Simulation summary

We ran GGA-PBEsol on Ni₂TlSe₂ in I4/mmm, #139 and found that its electronic density of states near the Fermi level (within about 0.2 eV) is 0.942 states/eV per atom.
When Mo₃VS₂Se₆ in Pm, #6 (-1.2% biaxial strain in the (001) plane) is calculated with rev-vdW-DF2, the V/N is 19.2 Å3/atom.